Calculated properties

DFT (r2SCAN) gives Lu3Hg5Tl (10-10) (P6_3/mcm, #193) (remark: on the LuHg2 side of (10−10), next to Hg and Lu) a r2SCAN dissociative adsorption energy of H2 (adjacent fragments) of -0.54 eV.
DFT (r2SCAN) gives YZr4N4 (310) (I4/m, #87) (remark: on (310), next to Y and Zr) a r2SCAN dissociative adsorption energy of H2 (adjacent fragments) of -1.77 eV.
DFT (r2SCAN) predicts that ZrRu3C (100) (Pm-3m, #221) (remark: on the Ru2C side of (100), next to Ru and Zr) has a r2SCAN dissociative adsorption energy of H2 (adjacent fragments) of -0.77 eV.
DFT (r2SCAN) gives Zr4Cu3 (001) (I4/mmm, #139) (remark: on (001), next to Cu and Zr) a r2SCAN dissociative adsorption energy of H2 (adjacent fragments) of -0.94 eV.
DFT (r2SCAN) gives the (01-12) surface of LuMg2Cr3S8 (R-3m) (remark: on (01−12), next to Cr and S) a r2SCAN dissociative adsorption energy of H2 (adjacent fragments) of 0.59 eV.
DFT (r2SCAN) gives YMn2B6 (121) (Immm, #71) (remark: on (121), next to B, Mn and Y) a r2SCAN dissociative adsorption energy of H2 (adjacent fragments) of -0.65 eV.
DFT (r2SCAN) gives Ti3InB (100) (Pm-3m, #221) (remark: on the Ti2B side of (100), next to B and Ti) a r2SCAN dissociative adsorption energy of H2 (adjacent fragments) of -1.75 eV.
DFT (r2SCAN) predicts that magnesium germanium diphosphide (102) (I-42d, #122) (remark: on (102), next to Ge and P) has a r2SCAN dissociative adsorption energy of H2 (adjacent fragments) of -1.19 eV.
DFT (r2SCAN) predicts that Ce7Ti4O6Se12 (201) (Cm, #8) (remark: on the first side of (201), next to Se) has a r2SCAN dissociative adsorption energy of H2 (adjacent fragments) of -0.47 eV.
DFT (r2SCAN) predicts that ZrZn (100) (Pm-3m, #221) (remark: on the Zr side of (100), next to Zr) has a r2SCAN dissociative adsorption energy of H2 (adjacent fragments) of -2.19 eV.
DFT (r2SCAN) gives the (001) surface of Ni3ZnB2 (C2/m) (remark: on (001), next to Ni and Zn) a r2SCAN dissociative adsorption energy of H2 (adjacent fragments) of -0.18 eV.
DFT (r2SCAN) predicts that Cs3TiTe3 (11-1) (C2/m, #12) (remark: on (11−1), next to Cs and Ti) has a r2SCAN dissociative adsorption energy of H2 (adjacent fragments) of 0.26 eV.